Calculated properties

rev-vdW-DF2 predicts that the bond-breaking step MoCl4* → MoCl3* + chlorine adatom on molybdenum (110) with a preadsorbed NH density of 7.1 nm⁻² (1.12 nm² surface supercell) (remark: the layer has a lower arrangement that the search missed; the barrier may be far too high, as the path may not begin at the reactant's lowest pose; the layer rearranges into a higher form than its reference, and a lower one may exist; the search may have missed a lower arrangement of the layer) has a length of the breaking Mo-Cl bond in the transition state of 2.84 angstrom, a magnitude of the imaginary vibrational wavenumber at the saddle point, slab kept rigid of 67 cm^-1, a net charge on the adsorbate at the saddle point (Bader partitioning) of -1.68 e and a change in forward activation energy on including zero-point energy of -0.02 eV.
rev-vdW-DF2 predicts that Cl loss from MoOCl* to give MoO* and Cl* on the Si-terminated (10-11) facet of hexagonal-phase MoSi2 has a length of the breaking Mo-Cl bond in the transition state of 3.16 angstrom, a magnitude of the imaginary vibrational wavenumber at the saddle point, slab kept rigid of 89 cm^-1, a net charge on the adsorbate at the saddle point (Bader partitioning) of -1.47 e and a change in forward activation energy on including zero-point energy of -0.01 eV.
rev-vdW-DF2 predicts that the dissociation of adsorbed MoO2(NH3)Cl2 into adsorbed MoO2(NH3)Cl and Cl on Mo/N-terminated β-Mo2N(001) has a length of the breaking Mo-Cl bond in the transition state of 3.30 angstrom, a magnitude of the imaginary vibrational wavenumber at the saddle point, slab kept rigid of 75 cm^-1, a net charge on the adsorbate at the saddle point (Bader partitioning) of -1.50 e and a change in forward activation energy on including zero-point energy of -0.02 eV.